Simulation summary

[harmonic transition-state theory on RPBE//rev-vdW-DF2] CCHCHCH(C)O(ads) → CCHCHCHO(ads) + C(ads) on Ru(10-11): log10 of the forward rate coefficient in s⁻¹ at 200 °C = 7.0, log10 of the forward rate coefficient in s⁻¹ at 300 °C = 8.1, log10 of the forward rate coefficient in s⁻¹ at 400 °C = 8.8, base-10 logarithm of the per-site reverse rate constant in s⁻¹ at 300 °C and unit coverages = -1.9
[r²SCAN] an extra Al atom in amorphous SiO2 of ordinary density, built by bond switching, charge 0, mean over cells' lowest sites (remark: not checked against measurements; the glass is a bond-switching model): insertion energy relative to bulk Al = 1.75 eV, E_sol (ref. free Al atom) = -1.84 eV